Simulation summary

- C in Fd-3m, Al on C's site next to B on C's site, in its lowest form at each charge: DD-r2SCAN Ω_rel for q = -1 with EF at the valence-band maximum 11.5 Å3, defect relaxation volume in charge state -1 at EF = E_CBM 10.6 Å3, linear strain dependence of the formation energy under in-plane biaxial tension on (001), defect charge -1, Fermi level pinned at the valence band edge -599 meV/%, strain derivative of the defect formation energy for uniaxial stress along [110] (tensile strain positive), charge state -1, EF at the VBM, minimum over defect orientations -338 meV/%, strain coefficient of the formation energy (tension positive) for uniaxial loading along [110] with free lateral relaxation, most positive over orientations, charge -1, Fermi level at EV -255 meV/%
- hexagonal lanthanum oxide, defect pair of a Si-for-La substitution and the O self-interstitial (Si_La–O_i), ground-state configuration in each charge state: DD-r2SCAN (remark: not checked against measurements) Ω_rel for q = +2 with EF at the valence-band maximum 8.7 Å3, defect relaxation volume in charge state +2 at EF = E_CBM 9.6 Å3
- boron nitride in No. 216, Ru interstitial defect (Ru_i), in the lowest-energy configuration along its migration path: r²SCAN (remark: a rival form or path lies close; not checked against measurements) Ω_rel for q = +1 with EF at the valence-band maximum 24.4 Å3, defect relaxation volume in charge state +1 at EF = E_CBM 24.9 Å3
- IGZO in No. 10, W-for-In substitution (W_In), cation-ordered phase, lowest-total-energy configuration at each defect charge: r²SCAN (remark: a doubtful state; not checked against measurements) Ω_rel for q = +3 with EF at the valence-band maximum 9.9 Å3, defect relaxation volume in charge state +3 at EF = E_CBM 19.4 Å3, linear strain dependence of the formation energy under in-plane biaxial tension on (001), defect charge +3, Fermi level pinned at the valence band edge 235 meV/%, formation energy change per unit tensile strain under [100] uniaxial stress, q = +3, EF at the valence band maximum 4 meV/%
- tantalum in No. 229, substitutional Ga (Ga_Ta): r²SCAN defect relaxation volume (216-site supercell) -2.9 Å3, shortest defect–Ta distance 2.87 Å, Bader charge of the Ga defect atom -0.76 e
- monoclinic hafnium oxide in No. 14, B-for-Hf substitution (B_Hf), ground-state configuration in each charge state: DD-r2SCAN (remark: not checked against measurements) Ω_rel for q = -1 with EF at the valence-band maximum 3.8 Å3, defect relaxation volume in charge state -1 at EF = E_CBM 2.5 Å3, linear strain dependence of the formation energy under in-plane biaxial tension on (001), defect charge -1, Fermi level pinned at the valence band edge -7 meV/%, formation energy change per unit tensile strain under [100] uniaxial stress, q = -1, EF at the valence band maximum -103 meV/%
- aluminum in No. 225, molybdenum on an aluminum site at a coherent twin boundary (CTB) on (111): r2SCAN (VASP) defect relaxation volume away from the fault, in the bulk-like region -2.5 Å3
- anatase TiO2 in I41/amd, Al on Ti's site next to a vacancy of O, in its lowest form at each charge: r²SCAN (remark: not checked against measurements) Ω_rel for q = +1 with EF at the valence-band maximum 3.6 Å3, defect relaxation volume in charge state +1 at EF = E_CBM 3.0 Å3, linear strain dependence of the formation energy under in-plane biaxial tension on (001), defect charge +1, Fermi level pinned at the valence band edge 15 meV/%, strain derivative of the defect formation energy for uniaxial stress along [100] (tensile strain positive), charge state +1, EF at the VBM, minimum over defect orientations -59 meV/%, strain coefficient of the formation energy (tension positive) for uniaxial loading along [100] with free lateral relaxation, most positive over orientations, charge +1, Fermi level at EV 72 meV/%
- ordered Hf0.5Zr0.5O2 in No. 7, Mn interstitial defect (Mn_i), ordered alloy, lowest-energy configuration along the migration path: HSE06 (remark: a rival form or path lies close; not checked against measurements) defect relaxation volume for q = 0 9.9 Å3
- hafnon (hafnium silicate), Sb-for-Hf substitution (Sb_Hf), ground-state configuration in each charge state: DD-r2SCAN (remark: not checked against measurements) Ω_rel for q = -1 with EF at the valence-band maximum 11.0 Å3, defect relaxation volume in charge state -1 at EF = E_CBM 7.1 Å3, linear strain dependence of the formation energy under in-plane biaxial tension on (001), defect charge -1, Fermi level pinned at the valence band edge -225 meV/%, formation energy change per unit tensile strain under [100] uniaxial stress, q = -1, EF at the valence band maximum -106 meV/%
- α-quartz SiO2 in P3221, Be on Si's site, in its lowest form at each charge: HSEsol (remark: the spin is unsure; depends on the cell's size; not checked against measurements) defect relaxation volume for q = 0 9.7 Å3, slope of the defect formation energy versus biaxial strain in the (001) plane (tensile positive) for charge state 0 -81 meV/%, rate of change of the formation energy with uniaxial-stress tensile strain along [100], q = 0, lowest value over orientations -61 meV/%, rate of change of the formation energy with uniaxial-stress tensile strain along [100], q = 0, highest value over orientations 10 meV/%
- rutile SnO2 in P42/mnm, Cu on Sn's site, in its lowest form at each charge: HSE06 (remark: not checked against measurements) Ω_rel for q = -1 with EF at the valence-band maximum -4.4 Å3, defect relaxation volume in charge state -1 at EF = E_CBM -13.2 Å3
- bcc tungsten, In–vacancy pair (In_W–Vac_W), in the lowest-energy configuration along its migration path: RPBE (remark: the same calculation in PBEsol missed its lab check) relaxation volume ΔV_rel -1.8 Å3
- MnP-type nickel monosilicide in No. 62, P-for-Ni substitution (P_Ni): PBEsol (remark: not checked against measurements) relaxation volume ΔV_rel 7.7 Å3, rate of change of formation energy with (001) in-plane biaxial tensile strain -5 meV/%, dE_f/dε (uniaxial stress ∥ [100], tensile ε > 0) 70 meV/%
- iridium in No. 225, vacancy-trapped nitrogen, N coordinated by 3 Ir: r²SCAN (remark: rough, from a coarse k-mesh) relaxation volume ΔV_rel -0.1 Å3
- wurtzite aluminum nitride in No. 186, defect pair of a P-for-N substitution and a N vacancy defect (P_N–Vac_N), in the lowest-energy configuration along its migration path: r²SCAN (remark: a rival form or path lies close; not checked against measurements) Ω_rel for q = +1 with EF at the valence-band maximum 14.0 Å3, defect relaxation volume in charge state +1 at EF = E_CBM 20.7 Å3
- dihafnium silicide in No. 140, N interstitial defect (N_i): r²SCAN defect relaxation volume (192-site supercell) 9.3 Å3, shortest defect–Hf distance 2.04 Å
- trimolybdenum silicide in No. 223, C interstitial defect (C_i): r²SCAN defect relaxation volume (216-site supercell) 10.0 Å3, shortest defect–Si distance 1.74 Å, Bader charge of the C defect atom -1.96 e
- β-gallium oxide in No. 12, P-for-O substitution (P_O), ground-state configuration in each charge state: DD-r2SCAN (remark: not checked against measurements) Ω_rel for q = +1 with EF at the valence-band maximum 15.6 Å3, defect relaxation volume in charge state +1 at EF = E_CBM 22.8 Å3, linear strain dependence of the formation energy under in-plane biaxial tension on (001), defect charge +1, Fermi level pinned at the valence band edge -407 meV/%, formation energy change per unit tensile strain under [100] uniaxial stress, q = +1, EF at the valence band maximum -136 meV/%
- beta-Si3N4 in P63/m, P on Si's site next to interstitial O, in its lowest form at each charge: DD-r2SCAN (remark: not checked against measurements) Ω_rel for q = -1 with EF at the valence-band maximum 2.1 Å3, defect relaxation volume in charge state -1 at EF = E_CBM -0.2 Å3, linear strain dependence of the formation energy under in-plane biaxial tension on (001), defect charge -1, Fermi level pinned at the valence band edge -179 meV/%, strain derivative of the defect formation energy for uniaxial stress along [100] (tensile strain positive), charge state -1, EF at the VBM, minimum over defect orientations -68 meV/%, strain coefficient of the formation energy (tension positive) for uniaxial loading along [100] with free lateral relaxation, most positive over orientations, charge -1, Fermi level at EV -25 meV/%
- fluorite-type cobalt disilicide in No. 225, defect pair of an Ag-for-Co substitution and a Co vacancy defect (Ag_Co–Vac_Co), in the lowest-energy configuration along its migration path: PBEsol (remark: not checked against measurements) relaxation volume ΔV_rel 6.2 Å3
- zinc-blende gallium arsenide in No. 216, defect pair of an O-for-As substitution and a Ga vacancy defect (O_As–Vac_Ga), ground-state configuration in each charge state: r²SCAN Ω_rel for q = -2 with EF at the valence-band maximum -31.1 Å3, defect relaxation volume in charge state -2 at EF = E_CBM -66.6 Å3, linear strain dependence of the formation energy under in-plane biaxial tension on (001), defect charge -2, Fermi level pinned at the valence band edge 161 meV/%, strain derivative of the defect formation energy for uniaxial stress along [110] (tensile strain positive), charge state -2, EF at the VBM, minimum over defect orientations 51 meV/%, strain coefficient of the formation energy (tension positive) for uniaxial loading along [110] with free lateral relaxation, most positive over orientations, charge -2, Fermi level at EV 107 meV/%
- monoclinic ZrO2 in P21/c, N on O's site next to a vacancy of O, in its lowest form at each charge: HSE06 (remark: not checked against measurements) defect relaxation volume for q = 0 -0.1 Å3
- C54 titanium disilicide in No. 70, B-for-Si substitution (B_Si): r²SCAN (remark: not checked against measurements) relaxation volume ΔV_rel -5.7 Å3, rate of change of formation energy with (001) in-plane biaxial tensile strain 71 meV/%, dE_f/dε (uniaxial stress ∥ [100], tensile ε > 0) 27 meV/%
- argutite (germanium dioxide), Mo-for-Ge substitution (Mo_Ge), ground-state configuration in each charge state: HSE06 (remark: not checked against measurements) defect relaxation volume for q = 0 6.4 Å3
- Ag in Fm-3m, Pd on Ag's site: r²SCAN defect relaxation volume (216-site supercell) -3.0 Å3, shortest defect–Ag distance 2.88 Å, Bader charge of the Pd defect atom -0.25 e
- alpha-MoSi2 in I4/mmm, Li on Mo's site: r²SCAN (remark: not checked against measurements) relaxation volume ΔV_rel 1.1 Å3, rate of change of formation energy with (001) in-plane biaxial tensile strain -25 meV/%, dE_f/dε (uniaxial stress ∥ [100], tensile ε > 0) -9 meV/%
- rock-salt ZrN in Fm-3m, interstitial B, in the lowest form on its migration path: PBEsol (remark: a rival form or path lies close; not checked against measurements) relaxation volume ΔV_rel 12.9 Å3
- diamond cubic Si in Fd-3m, As on Si's site next to interstitial C, in its lowest form at each charge: DD-r2SCAN Ω_rel for q = -1 with EF at the valence-band maximum 6.9 Å3, defect relaxation volume in charge state -1 at EF = E_CBM 9.6 Å3, min. slope of formation energy vs. (001) biaxial tensile strain across orientational variants of the defect, q = -1, EF = VBM -158 meV/%, maximum dE_f/dε over defect orientations for biaxial tensile strain in the (001) plane, q = -1, EF at the VBM 153 meV/%, strain derivative of the defect formation energy for uniaxial stress along [110] (tensile strain positive), charge state -1, EF at the VBM, minimum over defect orientations -92 meV/%, strain coefficient of the formation energy (tension positive) for uniaxial loading along [110] with free lateral relaxation, most positive over orientations, charge -1, Fermi level at EV 109 meV/%
- titanium monosilicide in No. 62, Ge-for-Ti substitution (Ge_Ti): r²SCAN defect relaxation volume (192-site supercell) 6.3 Å3, shortest defect–Si distance 2.36 Å, Ge defect-atom offset from the site center, Δr 0.44 Å, Bader charge of the Ge defect atom -0.18 e
- hexagonal gallium nitride, Li-for-Ga substitution (Li_Ga), ground-state configuration in each charge state: r²SCAN (remark: not checked against measurements) Ω_rel for q = -1 with EF at the valence-band maximum 1.7 Å3, defect relaxation volume in charge state -1 at EF = E_CBM -4.0 Å3, linear strain dependence of the formation energy under in-plane biaxial tension on (001), defect charge -1, Fermi level pinned at the valence band edge -50 meV/%, formation energy change per unit tensile strain under [100] uniaxial stress, q = -1, EF at the valence band maximum -17 meV/%
- tungsten disilicide in No. 139, B-for-Si substitution (B_Si): r²SCAN defect relaxation volume (225-site supercell) -5.3 Å3, shortest defect–Si distance 2.38 Å, B defect-atom offset from the site center, Δr 0.16 Å, Bader charge of the B defect atom -0.56 e